First-principles data

rhombohedral indium monoselenide was studied in HSEsol, where its volume equals 29.4 Å³/atom.